Calculated properties

PBEsol run on Ga3 Ti2 (space group P4/m, #83), (110) surface, 8.8 Å thick finished: specific surface energy = 2.2 J/m^2
PBEsol run on C1 Zn1 Zr2 (space group Cmcm, #63), (001) surface, 9.1 Å thick finished: average DOS within approximately ±0.2 eV of the Fermi level = 0.663 states/eV per atom
PET-OMat-S (machine-learned potential) run on Cd3 Se2 Te1 (space group Fdd2, #43), P atom occupying a Se lattice site (site 2 of 3), 1-in-8 replacement finished: substitution energy E_sub = 1.7 eV
HSE06 run on N2 Sc1 Y1 (space group Pmmm, #47) (remark: doubtful: it includes the strain energy of another functional's geometry) finished: formation enthalpy = -2.0 eV per atom
r²SCAN run on As2 In5 N2 P1 (space group R3m, #160) finished: formation enthalpy = -0.1 eV per atom
SevenNet-0 (machine-learned potential) run on RhPt3Pd3 (space group R-3), (0001) surface, 9.0 Å film finished: specific surface energy = 1.3 J/m^2
PBEsol run on Al1 B4 Cr2 V1 (space group Pmmm, #47) finished: average DOS within approximately ±0.4 eV of the Fermi level = 0.383 states/eV per atom
OFR2 run on Ag3 Ca4 Rh1 (space group R-3m, #166), neutral Ca interstitial, vs. pure elements, 32 atoms/cell (remark: doubtful: it includes the strain energy of another functional's geometry) finished: formation energy = 2.1 eV
rMS-RPBEl run on Hf1 Mo2 N3 (space group P6322, #182), (10-10) surface, 4.3 Å thick finished: work function Φ = 3.2 eV
r²SCAN run on Au4 Ga1 Sc2 Zn1 (space group R-3m, #166), (11-20) surface, 6.9 Å thick finished: mean NN distance = 2.729 Å, distance between the top and bottom atomic planes of the slab = 4.935 Å, closest atom–atom distance = 2.675 Å
PET-OMAD-S (machine-learned potential) run on Cu4 S5 Te1 Zr2 (space group Cm, #8) finished: volume per atom = 19 Å^3/atom
r²SCAN run on Ag2 Ge1 S3 (space group Cm, #8), Ru atom occupying an Ag lattice site, 1-in-12 replacement finished: unit-cell edge length a = 7.115 Å, cell length b = 11.54 Å, c-axis lattice parameter = 6.390 Å, mean distance between the dopant and its 4 nearest neighbours = 2.310 Å, relative variation of the volume per atom = -2.341 %
BEEF-vdW run on Zr2Si (space group I4/mcm), Co substituting for Si, 1 in 8 finished: average DOS within approximately ±0.4 eV of the Fermi level = 0.824 states/eV per atom
PBEsol run on scheelite-type BaWO4 (space group I41/a, #88), Cd atom occupying a W lattice site, 1-in-8 replacement finished: M_tot per cell = 4 μB
LDA run on F3 Ga1 Rb1 (space group P-1, #2) finished: CBM effective mass = 0.99 mₑ
r²SCAN run on As2 Cs2 Li1 Na3 (space group Pm, #6), neutral Cs vacancy defect (site 2 of 2), vs. pure elements, 32 atoms/cell finished: formation energy = 1.6 eV
OFR2 run on Mo2 S8 W1 Zr1 (space group P-6m2, #187), Fe atom occupying a Mo lattice site, 1-in-6 replacement (remark: doubtful: it includes the strain energy of another functional's geometry) finished: substitution energy E_sub = 3.0 eV
LDA run on Hf3S3Se2Te, sheet finished: EA = 5.1 eV
r²SCAN+rVV10 run on Cd1 Pb3 S4 (space group Imm2, #44), In atom occupying a Pb lattice site (5-fold site), 1-in-9 replacement (remark: doubtful: the moment doesn't fit the electron count, so bands are partly filled on this k-mesh) finished: M_tot per cell = 0.852 μB, maximum site-projected spin moment = 0.177 μB
SOGGA run on Y3Bi2S (space group P-3m1), Mo substituting for Bi, 1 in 8 finished: average DOS within approximately ±0.4 eV of the Fermi level = 0.475 states/eV per atom
PBEsol run on AlBN2 (space group P-4m2), neutral B interstitial, 32-atom cell, from the pure elements finished: formation energy = 6.7 eV
HSE06 run on Ga2 Mg3 N8 P2 Zn1 (space group P1, #1) finished: bulk modulus B_0 = 179 GPa
TASK run on Br1 Cl4 Na5 (space group C2/m, #12) (remark: doubtful) finished: directionally averaged hole effective mass (harmonic mean) = 1.931 mₑ
PBEsol run on Ir2 Mg1 Sn2 (space group P-3m1, #164), (10-10) surface, 11.6 Å thick finished: work function Φ = 4.7 eV
r²SCAN run on C4 Ta2 Ti1 W1 (space group I-4m2, #119), (100) surface, 11.0 Å thick finished: average DOS within approximately ±0.2 eV of the Fermi level = 0.339 states/eV per atom
r²SCAN run on Y4HfZr2O12 (space group P-1) (remark: doubtful) finished: directionally averaged hole effective mass (harmonic mean) = 2.040 mₑ
HSE06 run on Cl1 Cs1 F2 (space group C2/m, #12) finished: volume per atom = 30 Å^3/atom
PBEsol run on Al10 Hf1 Ni2 Sc1 (space group I4/mmm, #139) finished: average DOS within approximately ±0.4 eV of the Fermi level = 0.356 states/eV per atom
r²SCAN run on La2 P3 Rh4 Sc1 (space group P-4m2, #115), Sb atom occupying a P lattice site (8-fold site), 1-in-12 replacement finished: substitution energy E_sub = 0.5 eV
r²SCAN run on Al2 Ca2 Ga1 (space group C2/m, #12), neutral Ga antisite on the Al site (9-fold site), calculated in a cell of 30 atoms finished: average DOS within approximately ±0.4 eV of the Fermi level = 0.412 states/eV per atom
LDA run on Ge1 Ni5 S2 (space group I4/mmm, #139), atomically thin sheet, thickness of 2 layers finished: average DOS within approximately ±0.2 eV of the Fermi level = 0.613 states/eV per atom
r²SCAN run on Sc2SbS (space group R3m) finished: unit-cell edge length a = 3.821 Å, c-axis lattice parameter = 20.30 Å